Computed values

Crystal & Symmetry & Theory & Hill-averaged shear modulus GH [GPa] & Young's modulus (Voigt–Reuss–Hill average) [GPa] & ν_VRH & Speed of sound (longitudinal, polycrystalline) [km/s] & vt (polycrystal) [km/s] & Debye temperature derived from elastic moduli [K] \\
\hline
As2 Ta1 & C2/m, No. 12 & DFT (PBEsol) & 104.0 & 252.5 & 0.214 & 5.254 & 3.170 & 400.5 \\